Cu2 Pd1 Si1 (Amm2) by RPA@r²SCAN => E$_{form}$ -0.2 eV atom⁻¹
F1 Ir1 S1 (P3m1) by RPA@r²SCAN => E$_{form}$ -0.8 eV atom⁻¹